Simulation summary

the reaction Ru(cymene)(tmm)* → Ru(cymene)* + tmm* on Ru(0001), cymene: p-cymene, tmm: trimethylenemethane by harmonic transition-state theory on RPBE//rev-vdW-DF2 (remark: the path may rise further; only an estimate, as no saddle converged; the reactant is unbound in this method, so this means little) -> log10 of the forward rate constant in s⁻¹ (200 °C) 3.0, log10 of the forward rate constant in s⁻¹ (300 °C) 4.8, log10 of the forward rate constant in s⁻¹ (400 °C) 6.0
the reaction CH2NH2* → CH2* + NH2* on Mo(321) by harmonic transition-state theory on rev-vdW-DF2 (remark: this method missed its lab check on barriers) -> log10 of the forward rate constant in s⁻¹ (200 °C) 6.2, log10 of the forward rate constant in s⁻¹ (300 °C) 7.4, log10 of the forward rate constant in s⁻¹ (400 °C) 8.3, log10 of the backward rate constant in s⁻¹ (300 °C, per site at unit coverages) -3.9